Calculated properties

formula	symmetry	system	method	result
Pb5SSe2Te2	I4mm, No. 107	-	HSE06 hybrid DFT	theoretical band gap 0.91 eV
cadmium zinc telluride Cd2ZnTe3	P3m1, No. 156	(0001) plane strained biaxially by +1%, remaining dimensions unchanged	GGA-PBEsol	lowest optical phonon at the zone centre (negative if imaginary) 27.88 cm⁻¹